Calculated properties

When silicon incorporated on the aluminum sublattice adjacent to carbon incorporated on the oxygen sublattice in corundum (Al₂O₃) (charge -1) is calculated with r2SCAN (remark: such values missed their lab check), the initial-state O 1s core-level binding-energy shift relative to the perfect crystal (single atom 2.2 Å from the defect center, lower value of the 2 inequivalent sites at that distance) is -0.57 eV, the initial-state ΔE_B(O 1s) w.r.t. perfect crystal (avg. of 2 atoms at r = 2.2 Å from defect center, higher-valued of 2 site types at this r) is 0.10 eV, the O 1s E_B(defective) − E_B(pristine) in the initial-state picture for an atom 2.3 Å from the defect centre is -0.35 eV, the initial-state O 1s core-level binding-energy shift relative to the perfect crystal (single atom 2.8 Å from the defect center, lower value of the 2 inequivalent sites at that distance) is -0.96 eV, the initial-state O 1s core-level binding energy shift relative to the pristine crystal for an atom 2.8 Å from the defect center (higher value of 2 inequivalent site types at that distance) is 0.02 eV and the initial-state O 1s core-level binding-energy shift relative to the perfect crystal (single atom 3.0 Å from the defect center, lower value of the 2 inequivalent sites at that distance) is -0.64 eV.
When phosphorus incorporated on the silicon sublattice adjacent to hafnium incorporated on the silicon sublattice in alpha-quartz SiO₂ (charge +1) is calculated with r2SCAN (remark: such values missed their lab check), the O 1s E_B(defective) − E_B(pristine) in the initial-state picture for an atom 0.6 Å from the defect centre is 1.94 eV, the O 1s E_B(defective) − E_B(pristine) in the initial-state picture for an atom 2.3 Å from the defect centre is 2.31 eV, the initial-state O 1s core-level binding-energy shift relative to the perfect crystal (single atom 2.6 Å from the defect center, lower value of the 2 inequivalent sites at that distance) is 0.56 eV, the initial-state O 1s core-level binding energy shift relative to the pristine crystal for an atom 2.6 Å from the defect center (higher value of 2 inequivalent site types at that distance) is 2.35 eV, the initial-state O 1s core-level binding-energy shift relative to the perfect crystal (single atom 2.9 Å from the defect center, lower value of the 2 inequivalent sites at that distance) is 0.53 eV and the initial-state O 1s core-level binding energy shift relative to the pristine crystal for an atom 2.9 Å from the defect center (higher value of 2 inequivalent site types at that distance) is 2.28 eV.
When Sn on Hf's site next to interstitial O in monoclinic HfO2 (P21/c) (charge +2) is calculated with r2SCAN (remark: such values missed their lab check), the O 1s E_B(defective) − E_B(pristine) in the initial-state picture for an atom 1.3 Å from the defect centre is 3.80 eV, the O 1s E_B(defective) − E_B(pristine) in the initial-state picture for an atom 1.5 Å from the defect centre is 6.12 eV, the O 1s E_B(defective) − E_B(pristine) in the initial-state picture for an atom 1.6 Å from the defect centre is 0.62 eV, the O 1s E_B(defective) − E_B(pristine) in the initial-state picture for an atom 2.1 Å from the defect centre is 0.79 eV, the O 1s E_B(defective) − E_B(pristine) in the initial-state picture for an atom 2.4 Å from the defect centre is 0.66 eV and the O 1s E_B(defective) − E_B(pristine) in the initial-state picture for an atom 2.9 Å from the defect centre is 3.69 eV.